Simulation summary

With r²SCAN, we obtain for a neutral Pd vacancy (next to 2 Ag and 10 Pd) in Pd$_{7}$Ag (space group No. 225) (supercell size: 32 atoms, chemical potential limit: Ag-rich) (remark: doubtful) a ΔE$_{f}$ of 1.22 eV. Calculations on a neutral titanium monovacancy ($\mathrm{V_{Ti}}$) in CrIr$_{6}$Ti (space group P4/mmm) (32-site supercell, all Δμ = 0 relative to the elemental phases) with GGA-PBEsol yield a ΔE$_{f}$ of 4.82 eV. With GGA-PBEsol, we obtain for a neutral native S interstitial in Sn$_{4}$Ge$_{2}$S$_{3}$Te$_{3}$ (space group No. 6) (24 atoms per supercell, pure elements as reference) a ΔE$_{f}$ of 0.94 eV. With GGA-PBEsol, we obtain for neutral Kr in an interstitial position in RbAu$_{3}$Si (space group No. 146) (35 atoms per supercell, pure elements as reference) a ΔE$_{f}$ of 2.82 eV. Calculations on a neutral C interstitial in NbW2Mo8 (space group C2/m) (33-atom cell, from the pure elements) with GGA-PBEsol yield a ΔE$_{f}$ of 1.24 eV. With vdW-DF, we obtain for a neutral Pd vacancy (next to 4 Al and 8 Pd) in Pd$_{5}$Au$_{2}$Al (space group No. 139) (32 atoms per supercell, pure elements as reference) (remark: doubtful: it includes the strain energy of another functional's geometry) a ΔE$_{f}$ of 0.14 eV. With GGA-PBEsol, we obtain for a neutral Rb vacancy (site 1 of 2) in RbSbS$_{2}$ (space group No. 2) (32 atoms per supercell, pure elements as reference) a ΔE$_{f}$ of 3.36 eV. With HSE, we obtain for a neutral Ca interstitial in Ca3Cu4 (space group R-3) (28-atom cell, Cu-rich) (remark: doubtful: it includes the strain energy of another functional's geometry) a ΔE$_{f}$ of 1.81 eV. With LDA, we obtain for a neutral Ca vacancy in BaCaZnSe$_{3}$ (space group No. 63) (36 atoms per supercell, pure elements as reference) (remark: doubtful: it includes the strain energy of another functional's geometry) a ΔE$_{f}$ of 7.14 eV. With LDA, we obtain for neutral H in an interstitial position in RbMnVBr$_{6}$ (space group No. 149) (27 atoms per supercell, pure elements as reference) (remark: doubtful: it includes the strain energy of another functional's geometry) a ΔE$_{f}$ of 0.74 eV. With r²SCAN, we obtain for a neutral Rb vacancy in RbCrI3 (space group P-1) (30-atom cell, from the pure elements) (remark: doubtful: it includes the strain energy of another functional's geometry) a ΔE$_{f}$ of 2.64 eV. With r²SCAN+rVV10, we obtain for a neutral Cu vacancy in Co$_{2}$Ni$_{3}$Cu (space group No. 164) (36 atoms per supercell, pure elements as reference) (remark: doubtful: it includes the strain energy of another functional's geometry) a ΔE$_{f}$ of 1.60 eV. With r²SCAN, we obtain for a neutral S vacancy (site 2 of 5) in Pb$_{7}$S$_{5}$SeTe (space group No. 44) (28 atoms per supercell, pure elements as reference) a ΔE$_{f}$ of 2.51 eV. Calculations on neutral H in an interstitial position in Sc$_{4}$Ru$_{3}$Co (space group No. 139) (32 atoms per supercell, pure elements as reference) with r²SCAN+rVV10+SOC (remark: doubtful: it includes the strain energy of another functional's geometry) yield a ΔE$_{f}$ of -0.90 eV. Calculations on a neutral Rh-on-Ru antisite in RuRhAl$_{12}$ (space group No. 38) (56 atoms per supercell, pure elements as reference) with GGA-PBEsol yield a ΔE$_{f}$ of -0.06 eV. Calculations on a neutral Mo-on-Ta antisite (next to 8 W) in Ta$_{3}$W$_{3}$Mo$_{2}$ (space group No. 2) (32 atoms per supercell, pure elements as reference) with r²SCAN yield a ΔE$_{f}$ of 0.18 eV. Calculations on a neutral N-on-Ag antisite in AgCN$_{4}$H$_{4}$ (space group No. 2) (40 atoms per supercell, pure elements as reference) with SevenNet-0+D3(BJ) (machine-learned potential) yield a ΔE$_{f}$ of 3.02 eV. Calculations on a neutral Al vacancy in johachidolite (CaAlB$_{3}$O$_{7}$) (48 atoms per supercell, pure elements as reference) with GGA-PBEsol yield a ΔE$_{f}$ of 11.99 eV. With GGA-PBEsol, we obtain for a neutral Sc-on-Cu antisite in ScCu2Al3 (space group P6/mmm) (36-atom cell, from the pure elements) a ΔE$_{f}$ of 1.81 eV. With GGA-PBEsol, we obtain for a neutral Ag-on-Y antisite in YAgHfS$_{4}$ (space group No. 74) (28 atoms per supercell, pure elements as reference) a ΔE$_{f}$ of 6.44 eV. Calculations on a neutral C vacancy (site 4 of 4) in Si$_{8}$C$_{7}$Ge (space group No. 38) (32 atoms per supercell, pure elements as reference) with r²SCAN yield a ΔE$_{f}$ of 2.70 eV. With GGA-PBEsol, we obtain for a neutral Na vacancy in Na$_{2}$ZrF$_{6}$ (space group No. 162) (27 atoms per supercell, pure elements as reference) a ΔE$_{f}$ of 6.79 eV. With SevenNet-l3i5 (machine-learned potential), we obtain for a neutral Sc-on-vanadium antisite in ScV$_{2}$B$_{6}$ (space group No. 191) (27 atoms per supercell, pure elements as reference) a ΔE$_{f}$ of -0.24 eV. Calculations on a neutral Te-on-As antisite in Sr$_{4}$As$_{2}$Te (space group No. 141) (28 atoms per supercell, pure elements as reference) with SevenNet-0 (machine-learned potential) yield a ΔE$_{f}$ of -1.27 eV. Calculations on a neutral Se vacancy (3-fold site) in Ti$_{2}$Se$_{3}$ (space group No. 11) (supercell size: 30 atoms, chemical potential limit: Se-rich) with SevenNet-0 (machine-learned potential) yield a ΔE$_{f}$ of 2.68 eV. With r²SCAN, we obtain for a neutral Fe vacancy (13-fold site) in Fe$_{6}$BGe$_{2}$ (space group No. 189) (27 atoms per supercell, pure elements as reference) (remark: doubtful: it includes the strain energy of another functional's geometry) a ΔE$_{f}$ of 0.78 eV. Calculations on a neutral Zn vacancy (site 1 of 4) in Cd$_{2}$Zn$_{4}$SeTe$_{5}$ (space group No. 1) (24 atoms per supercell, pure elements as reference) with MS-B86bl (remark: doubtful: it includes the strain energy of another functional's geometry) yield a ΔE$_{f}$ of 2.22 eV. Calculations on a neutral Te vacancy (3-fold site) in InBi2Te4 (space group R-3m) (28-atom cell, from the pure elements) with LDA (remark: doubtful: it includes the strain energy of another functional's geometry) yield a ΔE$_{f}$ of 1.43 eV. With HSE, we obtain for a neutral tungsten monovacancy ($\mathrm{V_{W}}$) (5-fold site) in CrO$_{12}$TeW$_{2}$ (space group P1) (32-site supercell, all Δμ = 0 relative to the elemental phases) a ΔE$_{f}$ of 17.33 eV. With MACE-MPA-0+D3(BJ) (machine-learned potential), we obtain for a neutral Se-on-Te antisite (next to 1 Ga and 2 In) in ordered In$_{0.125}$Ga$_{0.875}$Te$_{0.25}$Se$_{0.75}$ (space group No. 1) (32 atoms per supercell, pure elements as reference) a ΔE$_{f}$ of -0.66 eV. Calculations on neutral H in an interstitial position in V$_{2}$NbMoTe$_{8}$ (space group No. 25) (24 atoms per supercell, pure elements as reference) with BEEF-vdW (remark: doubtful: it includes the strain energy of another functional's geometry) yield a ΔE$_{f}$ of -0.21 eV. With N12, we obtain for a neutral Ir vacancy in TaIr2Cu (space group I4/mmm) (32-atom cell, from the pure elements) (remark: doubtful: it includes the strain energy of another functional's geometry) a ΔE$_{f}$ of 2.97 eV.